Simulation summary

[r2SCAN+U] CrLi4F6 [Cmmm]: crystallographic density Dx = 2.95 g/cc
[PBE] VBaTe3 [P6_3/mmc]: V/N = 31 Å^3/atom